Simulation summary

CaMoO$_{4}$, (001)-oriented film, thickness ≈ 8 Å, S substituted for the outermost O by PBE => electron affinity 5.0 eV
monoclinic AlNbO$_{4}$ (100) surface in C2/m, #12, slab thickness = 17.4 Å by PBEsol => electron affinity 4.5 eV
As2Se3, sheet by PBEsol => electron affinity 3.4 eV
wurtzite AlAs in P63mc, (10-10) surface, 17.4 Å film by PBEsol => electron affinity 3.9 eV; vs experiment: AlAs (F-43m): electron affinity 3.5 eV (300 K)
Mg$_{3}$Zn$_{2}$O$_{5}$ (010) surface in Immm, #71, slab thickness = 6.4 Å by LDA => electron affinity 3.0 eV
ZnSiN$_{2}$ (11$\bar{2}$0) surface in R$\bar{3}$m, #166, slab thickness = 7.1 Å by PBE => electron affinity 4.3 eV
Mg$_{3}$STe$_{2}$ (11$\bar{2}$0) surface in P3m1, #156, slab thickness = 4.4 Å by HSE06@PBE => electron affinity 2.8 eV
YAl$_{2}$N$_{3}$ (110) surface in Cmc2$_{1}$, #36, slab thickness = 15.0 Å by rev-vdW-DF2 => electron affinity 2.1 eV
Pb3CdS4 in R-3m, (11-20) surface, 6.1 Å film by PBE => electron affinity 4.3 eV
InGa$_{2}$N$_{3}$ (110) surface in Cmc2$_{1}$, #36, slab thickness = 9.9 Å by SCAN => electron affinity 4.3 eV
chalcopyrite CuAlTe$_{2}$ (110) surface, slab thickness = 6.4 Å by PBE+D3(BJ) => electron affinity 4.9 eV
rutile TiO$_{2}$ (110) surface in P4$_{2}$/mnm, #136, slab thickness = 6.5 Å by r²SCAN+rVV10 => electron affinity 5.0 eV; vs experiment: TiO2 (rutile, P42/mnm): electron affinity 4 eV (single crystal, derived from Au barrier height, assuming effective mass 9 m0, Au Schottky barrier)
Li$_{5}$NCl$_{2}$ (11$\bar{2}$0) surface in R$\bar{3}$m, #166, slab thickness = 3.6 Å by HSE06 => electron affinity 1.7 eV
PdS2, sheet by vdW-DF2 => electron affinity 4.5 eV
InTe in R3m, #160, 2D form, N = 2 layers by r²SCAN => electron affinity 3.9 eV
chalcopyrite MgSnAs$_{2}$ (110) surface, slab thickness = 10.8 Å by r²SCAN => electron affinity 4.3 eV
A7 Sb (11$\bar{2}$0) surface, slab thickness = 6.6 Å by PBE => electron affinity 4.4 eV
AlNO4 in I-4, (100) surface, 9.2 Å film by PBEsol => electron affinity 4.6 eV
Ga$_{3}$Al$_{2}$NP$_{4}$ (11$\bar{2}$0) surface in R3m, #160, slab thickness = 7.5 Å by PBEsol => electron affinity 4.2 eV
rutile SnO$_{2}$ (001) surface, slab thickness = 8.1 Å by HSE06 => electron affinity 5.7 eV; vs experiment: SnO2 (P42/mnm): electron affinity 5 eV
HfZrSn$_{2}$S$_{8}$ in Pm, #6, 2D form, layer number N = 1 by HSE06@PBE => electron affinity 4.9 eV
wurtzite GaP (10$\bar{1}$0) surface in P6$_{3}$mc, #186, slab thickness = 13.5 Å by revPBE => electron affinity 3.7 eV; vs experiment: GaP (F-43m): electron affinity 4 eV (300 K)
PbSnS$_{2}$ in P2$_{1}$/m, #11, 2D form, N = 2 layers by HSE06 => electron affinity 2.5 eV
Sc2Sb2Se3STe2, sheet by PBE (remark: doubtful) => electron affinity 4.7 eV
Ga$_{6}$SeS$_{5}$ in Cm, #8, 2D form, layer number N = 1 by PBE0@PBE (remark: doubtful) => electron affinity 3.2 eV
AsSbBrCl$_{2}$I$_{3}$, 2D form by r²SCAN (remark: doubtful) => electron affinity 3.9 eV
HfTiS$_{4}$ in P2/m, #10, 2D form, N = 2 layers by HSEsol (remark: doubtful: the step to a band edge, which was taken from another method's bands, may not hold here) => electron affinity 5.5 eV
Ge2SSe in Pm, sheet, 1 layer by HSE06@PBE => electron affinity 3.1 eV
K$_{2}$PdC$_{2}$ (11$\bar{2}$0) surface in P$\bar{3}$m1, #164, slab thickness = 7.8 Å by PBE => electron affinity 2.1 eV
ZrSSe (110) surface in Imma, #74, slab thickness = 8.0 Å by PBE => electron affinity 5.1 eV
C (10$\bar{1}$1) surface in R$\bar{3}$, #148, H-passivated thin film, t = 13.4 Å by PBEsol => electron affinity 1.0 eV
PdPtS$_{2}$ (100) surface in P2/m, #10, slab thickness = 15.3 Å by PBE => electron affinity 5.3 eV